Computed values

With a dielectric-dependent hybrid + spin-orbit coupling, we obtain for the KTa$_{x}$Sb$_{1-x}$O$_{3}$ (x = 0.5)/Sr$_{x}$Pb$_{1-x}$TiO$_{3}$ (x = 0.5) heterojunction on a (001) KTa$_{0.5}$Sb$_{0.5}$O$_{3}$ substrate (remark: this method failed a lab check: barrier for electrons) an electron barrier from the first layer into the second of -0.940 eV.

Calculations on cubic Cs$_{2}$PbCl$_{6}$(110) on cubic PbSe(110) with r2SCAN+rVV10 yield a work of separation of 0.625 J/m², a shortest distance across of 2.80 Å and an interface dipole of 0.998 eV.

Calculations on Rh$_{3}$Pt [I4/mmm, tetragonal] with r²SCAN yield a magnetic moment of 0.00 μB per atom.

With r2SCAN+rVV10 with HSE06 band edges, we obtain for I41md TaAs(001) on P21/c ZnAs2(100) (remark: this method failed a lab check: a barrier's change between two metals on one substrate) an electron barrier of 0.832 eV and a hole barrier of 0.0477 eV.